Simulation summary

At the DFT-r2SCAN level, BeO (space group F-43m) shows a theoretical density of 3.04 g cm⁻³, an energy above the convex hull of competing phases of 7 meV per atom and a cohesive energy of 6.29 eV per atom. When BeO (P63mc) is measured, the density is 3000 kg/m³ (300 K) and the cohesive energy is 6.09 eV per atom.
At the r2SCAN+U level, CaUO4 (space group R-3m) shows a theoretical density of 7.43 g cm⁻³ and an energy above the convex hull of competing phases of -122 meV per atom. When CaUO4 (R-3m) is measured, the density is 7.45 g/cm³.